DFT results

Within r²SCAN, orthorhombic calcium tantalum oxynitride (Pmc2₁) is found to have a density of 7.23 g/cm³, an energy above competing phases of 1 meV/atom and a cohesive energy of 6.77 eV/atom.

cubic NbRu₃C (Pm3̄m) was studied in r²SCAN, where its density equals 10.36 g/cm³, its energy above competing phases equals 207 meV/atom, its cohesive energy equals 6.63 eV/atom and its states at Fermi level equals 0.70 per eV per atom.